Simulation summary

EAM (force field) predicts that Mo₄Zr in I4/m has a volume of 16.5 Å³/atom.
mBEEF gives the point defect V_{Al}[0] (next to 6 Al, 3 Mo, 1 Ta and 2 Ti) in Al₈Mo₂TaTi in Imm2 (36-atom cell) a density of states within about 0.4 eV of the Fermi level of 0.548 states/eV per atom.